Calculated properties

Task: estimate the DFT-HSE06 result for Sc2Ti2O5S2 (I4/mmm).
Answer: theoretical minimum direct energy gap 1.60 eV and theoretical band gap including spin-orbit coupling 1.56 eV